{"formula": "Pd2SI2", "sg": "I41/amd", "xc": "r2SCAN+rVV10", "average Bader volume of Pd [Å^3]": 21.6, "average Bader volume of S [Å^3]": 18.2, "average Bader volume of I [Å^3]": 43.9}
{"formula": "Gd(NO3)3·6H2O", "sg": "P-1", "xc": "r2SCAN+rVV10", "average Bader volume of N [Å^3]": 5.7, "average Bader volume of H [Å^3]": 1.8, "average Bader volume of Gd [Å^3]": 13.7, "average Bader volume of O [Å^3]": 15.8}
{"formula": "CuAuZn3", "sg": "P21/m", "xc": "r2SCAN meta-GGA", "average Bader volume of Cu [Å^3]": 13.0, "average Bader volume of Au [Å^3]": 20.9, "average Bader volume of Zn [Å^3]": 12.8}
{"formula": "YRhPtIn", "sg": "F-43m", "xc": "r2SCAN meta-GGA", "average Bader volume of Y [Å^3]": 13.3, "average Bader volume of Rh [Å^3]": 20.6, "average Bader volume of Pt [Å^3]": 23.6, "average Bader volume of In [Å^3]": 17.0}